Calculated properties

[DD-PBE0 on HSE06 geometries] HfO2 (Pca21), Si on Hf's site next to Ti on Hf's site, charge +1, spin 1/2, about C1 symmetry, nucleus: O with 3 Hf at 2.00 to 2.23 Å, 2.79 Å from the atom with the most spin (remark: a lower, rearranged state exists; the electron may be partly the host's own): isotropic ¹⁷O HFCC = -6.52 MHz, anisotropic ¹⁷O hyperfine coupling constant b (A∥ = a + 2b) = -6.34 MHz, quadrupolar coupling constant χ of oxygen-17 = 1.82 MHz, atomic spin population (Voronoi partitioning) = 0.035 electrons